| compound | system | method | remark | result |
|---|---|---|---|---|
| Ir(111), with a quarter layer of O in fcc hollows (2×2) | surface Ir atom (bonded to 9 Ir, and to O of the adsorbate; 1.2 Å below the adsorbate-free surface's top heavy atom) beside intact adsorbed H2O, coverage 0.98 per nm² | r2SCAN on r2SCAN+rVV10 geometries | - | ground-state partial charge on Ir from Bader analysis 0.11 e; q_Bader(Ir) with the core hole (hole charge included) -0.05 e |
| an extra Ir atom in amorphous Ti38B25N37 | relaxed from the largest voids, mean over sites | r²SCAN | a learned potential made the glass | net Bader charge on Ir in the relaxed resting position -0.76 e; atomic volume of Ir at its relaxed site from Bader analysis 19.7 Å3; μ(Ir) at the equilibrium site 0.0 Bohr magnetons; relaxed NN distance around Ir 2.09 Å |
| substitutional Ir on the Pd site in amorphous Pd80Si20 | mean of the per-site values | r²SCAN | a learned potential made the glass | Bader partial charge of iridium -0.79 e; Bader volume of Ir 18.4 Å3; local magnetic moment of Ir 0.0 Bohr magnetons; nearest-neighbour distance from Ir 2.34 Å |
| interstitial Ir solute atom in hydrogen-containing amorphous silicon nitride (SiN:H, 20% H) | charge state 0, averaged over cells | r²SCAN | the glass is a bond-switching model | Bader charge of Ir at the transition state of migration -0.30 e; total magnetisation at the diffusion saddle point 1 Bohr magnetons; nearest-neighbor distance of Ir at the transition state of migration 1.93 Å; saddle-point strain energy of the amorphous network during migration 2.94 eV |
| one Ir atom adsorbed on 6% biaxially tensile-strained free-standing pristine monolayer 1H-MoS2 | at its landing site | r2SCAN+rVV10 | - | Bader partial charge of iridium -0.06 e; Hirshfeld atomic spin moment, Ir 0.18 Bohr magnetons; spin moment of the whole cell (N↑ − N↓) 1 Bohr magnetons; d_min(Ir–Mo) 2.22 Å; d_min(Ir–S) 2.27 Å |
| substitutional Ir on the Ta site in amorphous Ta75Si25 | mean of the per-site values | r²SCAN | a learned potential made the glass | Bader partial charge of iridium -1.92 e; Bader volume of Ir 21.7 Å3; local magnetic moment of Ir 0.0 Bohr magnetons; nearest-neighbour distance from Ir 2.39 Å |
| one Ir atom on suspended single-layer 1T-ZrS2 with a closest-spaced pair of V_S, one per face | at its landing site | r2SCAN+rVV10 | - | Bader partial charge of iridium -1.12 e; d_min(Ir–Zr) 2.52 Å |
| interstitial Ir in amorphous Ru46W28N26 | initial guess: largest voids, structure relaxed, mean across sites | r²SCAN | a learned potential made the glass | q_Bader(Ir) at the lowest-barrier saddle point -0.26 e; volume enclosed by the zero-flux surfaces around Ir at the lowest-barrier hop's saddle point 17.7 Å3; local moment on the Ir atom at the top of the lowest migration barrier 0.0 Bohr magnetons; first-neighbor distance of Ir at the saddle of the hop with the lowest activation energy 2.05 Å |